{"compound": "Co4Rh", "space_group": "No. 87", "system": "(001) biaxial strain, ε = +2%", "method": "r2SCAN meta-GGA", "remark": "doubtful: two programs disagree under PBEsol", "average in-plane normal stress (+ tensile, − compressive) [GPa]": 3.454}
{"compound": "WO3", "space_group": "P-421m", "system": "-2.25% biaxial strain in the (100) plane", "method": "rVV10", "average in-plane normal stress (+ tensile, − compressive) [GPa]": -1.921}